Simulation summary

the (001) AuCSr2 surface (space group Cmcm) (t_film = 5.0 Å) was studied in GGA-PBE, where its surface energy equals 0.6 J/m2.
SrPb2Ti3O9 (space group P4mm) was studied in GGA-PBE, where its formation energy equals -2.6 eV/atom.
Within GGA-PBEsol, an As_Si center in C40 niobium disilicide (space group P6_222) (16.7% As doping) is found to have a density of states within about 0.4 eV of the Fermi level of 0.319 states/eV per atom.
the (010) Al4As3P surface (space group Cm) (t_film = 4.0 Å) was studied in HSE06@PBE, where its theoretical band gap equals 2.7 eV.